Calculated properties

Formula; Space group; Case; Method; Remark; Isotropic ¹¹⁹Sn hyperfine coupling a [MHz]; Axial ¹¹⁹Sn hyperfine coupling b (A∥ = a + 2b) [MHz]
rutile SnO2; #136; indium on the tin site, charge 0, spin 1/2, about Cs symmetry, nucleus: Sn with 6 O at 2.04 to 2.08 Å, 4.89 Å from the atom with the most spin, mean of 2 alike; HSE; the isotropic part lacks core polarization; 12.9; -0.65